First-principles data

| formula | system | functional | remark | energy cost of deforming the surface to its adsorbed geometry [eV] | deformation energy of the adsorbate [eV] | interaction energy of the strained adsorbate and surface in the distortion/interaction analysis [eV] | adsorption energy contribution from nonlocal vdW correlation [eV] | ZPE change on adsorption [eV] | highest harmonic vibrational frequency of the adsorbate [1/cm] |
|---|---|---|---|---|---|---|---|---|---|
| CH4 adsorbed on dried amorphous SiO2, with strained, exposed Si and 1.4 free OH per nm² | coverage 0.69 per nm², intact | r2SCAN+rVV10 | one small patch, and a learned potential made the glass; the surface is metastable, as it has a lower form | 0.00 | 0.00 | -0.26 | -0.15 | 0.04 | 3150 |